DFT results

When Ga3PtLa2 in Fmmm is calculated with DFT-r2SCAN, the reflectance (450 nm) is 40 %, the reflectance (550 nm) is 41 %, the reflectance (633 nm) is 46 % and the reflectance (650 nm) is 47 %. When Ti2Rh2Zn in Immm is calculated with DFT-r2SCAN, the reflectance (450 nm) is 55 %, the reflectance (550 nm) is 50 %, the reflectance (633 nm) is 49 % and the reflectance (650 nm) is 49 %. When GaVTaC in P6_3mc is calculated with DFT-r2SCAN, the reflectance (450 nm) is 49 %, the reflectance (550 nm) is 46 %, the reflectance (633 nm) is 44 % and the reflectance (650 nm) is 45 %. We ran DFT-r2SCAN on Cu44Sr7As23 in Fm-3m and found that its reflectance (450 nm) is 47 %, its reflectance (550 nm) is 44 %, its reflectance (633 nm) is 41 % and its reflectance (650 nm) is 40 %. When Ba4PI2Br in P2/m is calculated with r2SCAN+rVV10, the reflectance (450 nm) is 13 %, the reflectance (550 nm) is 10 %, the reflectance (633 nm) is 3 % and the reflectance (650 nm) is 3 %. When Ga9Cu2Ca3 in Immm is calculated with DFT-r2SCAN, the reflectance (450 nm) is 61 %, the reflectance (550 nm) is 62 %, the reflectance (633 nm) is 63 % and the reflectance (650 nm) is 63 %. We ran DFT-r2SCAN on Al4Zn3Ba2Ge in P-4m2 and found that its reflectance (450 nm) is 57 %, its reflectance (550 nm) is 54 %, its reflectance (633 nm) is 57 % and its reflectance (650 nm) is 57 %. When Ga4Cu2Zr3 in C2/m is calculated with DFT-r2SCAN, the reflectance (450 nm) is 42 %, the reflectance (550 nm) is 47 %, the reflectance (633 nm) is 47 % and the reflectance (650 nm) is 48 %. When NiPd3Ga2 in Ibam is calculated with DFT-r2SCAN, the reflectance (450 nm) is 47 %, the reflectance (550 nm) is 52 %, the reflectance (633 nm) is 55 % and the reflectance (650 nm) is 56 %. We ran DFT-r2SCAN on ZnFe4Ti3 in P4/mmm and found that its reflectance (450 nm) is 48 %, its reflectance (550 nm) is 49 %, its reflectance (633 nm) is 48 % and its reflectance (650 nm) is 48 %. We ran DFT-r2SCAN on Al2In3Sr3 in Cmcm and found that its reflectance (450 nm) is 59 %, its reflectance (550 nm) is 58 %, its reflectance (633 nm) is 55 % and its reflectance (650 nm) is 55 %. We ran DFT-r2SCAN on GaRh4Sc5 in P4/mmm and found that its reflectance (450 nm) is 38 %, its reflectance (550 nm) is 43 %, its reflectance (633 nm) is 54 % and its reflectance (650 nm) is 56 %. We ran DFT-r2SCAN on Hf4MnRu3 in P4/mmm and found that its reflectance (450 nm) is 51 %, its reflectance (550 nm) is 52 %, its reflectance (633 nm) is 51 % and its reflectance (650 nm) is 52 %. We ran DFT-r2SCAN on Al2Au4MgLa in R-3m and found that its reflectance (450 nm) is 54 %, its reflectance (550 nm) is 61 %, its reflectance (633 nm) is 66 % and its reflectance (650 nm) is 67 %. We ran DFT-r2SCAN on Al14GaGe in Amm2 and found that its reflectance (450 nm) is 92 %, its reflectance (550 nm) is 92 %, its reflectance (633 nm) is 92 % and its reflectance (650 nm) is 92 %. We ran DFT-r2SCAN on In2Ag10Sr in Fmmm and found that its reflectance (450 nm) is 76 %, its reflectance (550 nm) is 81 %, its reflectance (633 nm) is 82 % and its reflectance (650 nm) is 82 %. We ran DFT-r2SCAN on RhIr3 in Pm-3m and found that its reflectance (450 nm) is 77 %, its reflectance (550 nm) is 76 %, its reflectance (633 nm) is 76 % and its reflectance (650 nm) is 76 %. We ran DFT-r2SCAN on GaPd2Mg3 in P4/mmm and found that its reflectance (450 nm) is 67 %, its reflectance (550 nm) is 77 %, its reflectance (633 nm) is 73 % and its reflectance (650 nm) is 72 %. We ran DFT-r2SCAN on Sr2Ir4ZnSb3 in P-4m2 and found that its reflectance (450 nm) is 45 %, its reflectance (550 nm) is 54 %, its reflectance (633 nm) is 55 % and its reflectance (650 nm) is 55 %. When CuSbS in Pnma is calculated with DFT-r2SCAN, the reflectance (450 nm) is 44 %, the reflectance (550 nm) is 41 %, the reflectance (633 nm) is 40 % and the reflectance (650 nm) is 40 %. We ran DFT-r2SCAN on Mg2NiZn2 in C2/c and found that its reflectance (450 nm) is 68 %, its reflectance (550 nm) is 66 %, its reflectance (633 nm) is 66 % and its reflectance (650 nm) is 67 %. We ran DFT-r2SCAN on IrCoCa in Imma and found that its reflectance (450 nm) is 58 %, its reflectance (550 nm) is 59 %, its reflectance (633 nm) is 59 % and its reflectance (650 nm) is 59 %. We ran DFT-r2SCAN on Rh3HoC in Pm-3m and found that its reflectance (450 nm) is 52 %, its reflectance (550 nm) is 55 %, its reflectance (633 nm) is 49 % and its reflectance (650 nm) is 49 %. We ran DFT-r2SCAN on LiB15 in Imma and found that its reflectance (450 nm) is 30 %, its reflectance (550 nm) is 29 %, its reflectance (633 nm) is 30 % and its reflectance (650 nm) is 30 %.